Calculated properties

At the DFT (PBEsol) level, HfIn$_{2}$MgO$_{6}$ [#164] (+2.25% uniaxial strain along [11-20], other dimensions held) shows a static dielectric constant of 21.3.
At the DFT (PBEsol) level, CdZnSc4O8 [F-43m] shows a static dielectric constant of 16.7.
At the PBE+D3(BJ) level, CdI2-type MgI2 [P-3m1] shows a static dielectric constant of 7.6.
At the DFT (PBEsol) level, ZnN$_{2}$H$_{4}$Se [#4] shows a static dielectric constant of 6.1.
At the DFT (PBE) level, β-Si$_{3}$N$_{4}$ (+1.2% uniaxial strain along [1-100]) shows a static dielectric constant of 8.2. In the lab, unstrained Si3N4 (β, P63/m) shows a static permittivity of 9.12 (at 10 GHz).
At the PBE+D3(BJ) level, GeSiN$_{2}$ [#160] shows a static dielectric constant of 10.2.
According to DFT (PBEsol), HfZrO4 [P-4m2] (-1% uniaxial strain along [001]) has a static dielectric constant of 50.0. Experimentally, Hf0.5Zr0.5O2 (alloy, Pca21) has a static permittivity of 33.66 (at 100 kHz, 12 nm ALD ferroelectric film between TiN electrodes, annealed at 500 °C, from butterfly-shaped voltage sweep, capacitance-voltage).
At the DFT (PBEsol) level, SnGeO$_{4}$ [#109] (remark: doubtful) shows a static dielectric constant of 16.4.
According to DFT (PBE), HgKRbO$_{2}$ [#107] has a static dielectric constant of 7.7.
At the DFT (PBEsol) level, CdInAlO4 [R3m] (remark: doubtful) shows a static dielectric constant of 10.5.
At the DFT (PBE) level, CdZn$_{3}$F$_{8}$ [#221] shows a static dielectric constant of 17.3.
According to DFT (PBE), trigonal Mg₃SSeTe [P3m1] has a static dielectric constant of 7.6.
At the DFT (PBEsol) level, TiPbO$_{3}$ [#38] shows a static dielectric constant of 201.5. Measurements on TiPbO3 (P4mm) find a static permittivity of 200 (ceramic, approximate).
According to DFT (PBE), NbLiO$_{3}$ [#160] has a static dielectric constant of 23.7. Measurements on NbLiO3 (R3c) find a static permittivity of 28 (single crystal, 298 K, component along modulating field).
According to DFT (PBEsol), beta-SiC (+3% uniaxial strain along [110], other dimensions held) has a static dielectric constant of 10.6. In the lab, unstrained SiC (3C, F-43m) shows a static permittivity of 9.7 (300 K).
At the DFT (PBEsol) level, orthorhombic PbF$_{2}$ shows a static dielectric constant of 37.7. When PbF2 (phase not stated) is measured, the static permittivity is 26.3 (298 K).
According to DFT (PBEsol), Ga$_{2}$AlN$_{3}$ [#44] has a static dielectric constant of 9.7.
At the DFT (PBEsol) level, α-cristobalite SiO$_{2}$ [#92] (-0.75% biaxial strain in the (001) plane) shows a static dielectric constant of 4.0. In experiments on unstrained SiO2 (cristobalite, P41212), the static permittivity is 3.81 (ceramic, microwave frequency).
At the DFT (PBEsol) level, alpha-GaN (+0.75% biaxial strain in the (0001) plane) shows a static dielectric constant of 10.6. In experiments on unstrained GaN (wurtzite, P63mc), the static permittivity is 8.9 (298 K).
At the DFT (PBE) level, Ba2YTaO6 [Fm-3m] shows a static dielectric constant of 61.0. Measurements on it find a static permittivity of 37.3 (ceramic, microwave frequency).
According to DFT (PBEsol), Zn4SeS3 [P-43m] (at 5 GPa) has a static dielectric constant of 8.7.
At the DFT (PBE) level, t-ZrO$_{2}$ shows a static dielectric constant of 92.2. Experimentally, it has a static permittivity of 26 (tetragonal, ceramic, 298 K, at 100 kHz).
At the DFT (PBE) level, fluorite CdF$_{2}$ (+0.8% biaxial strain in the (111) plane) shows a static dielectric constant of 9.3. Measurements on unstrained CdF2 (Fm-3m) find a static permittivity of 8.33 (300 K, at 0.1-10 MHz).
At the DFT (PBE) level, Sr2H3I [P-3m1] (-2% uniaxial strain along [1-100]) shows a static dielectric constant of 12.3.